Calculated properties

- HfTa3Si2 [Fmm2], (110) surface, 6.6 Å film: HISS+SOC DOS within ~0.2 eV of E_F 0.549 states/eV per atom
- tetragonal NbYSi [I4/mmm]: LDA DOS within ~0.2 eV of E_F 1.141 states/eV per atom
- monoclinic Cu8Au2Si(100) [C2/m], t_film = 6.3 Å: r2SCAN work function φ 4.58 eV
- monoclinic Zn3AuIr2 [C2/m], substitutional In on the Zn site (In_Zn) (8-fold site), substituted fraction x = 1/12: PET-OMat-S (machine-learned potential) substitution energy 0.65 eV